Computed values

* Mg2SnTiO6 (space group Pmm2, no. 25): DFT-PBEsol mean electron effective mass 0.46 m_e
* CuMgS2 (space group P-6m2, no. 187): revPBE+D3(BJ) density of states within about 0.4 eV of the Fermi level 0.468 states/eV per atom
* HfSn2S4Se2, 2D slab, biaxial strain ε∥ = +2.4%: HSE06@PBE calculated band gap 1.45 eV
* Sr3Te2O9 (space group R-3c, no. 167): PET-MAD-S 1.6 (machine-learned potential) lowest optical phonon at the zone centre (negative if imaginary) -96.08 cm⁻¹